DFT results

Formula, System, Theory, d_min(H–Hf) at the defect [Å]
monoclinic HfO2, "vacancy–H defect pair (V_O–H_i), charge -1, at a 4-fold site of O, C1 symmetry", HSE06 at r2SCAN's lattice, 1.978